Computed values

1. CoScAs in Pnma, no. 62: DFT (r2SCAN) Sc 3d PDOS at E_F (states/eV/Sc atom) 0.20, Co 3d PDOS at E_F (states/eV/Co atom) 0.29, As 4s PDOS at E_F (states/eV/As atom) 0.003, As 4p PDOS at E_F (states/eV/As atom) 0.052
2. PaSc2Cs3Se6 in C2/m, no. 12: r2SCAN+rVV10 density of states at the Fermi energy including spin-orbit interaction 0.51 per eV per atom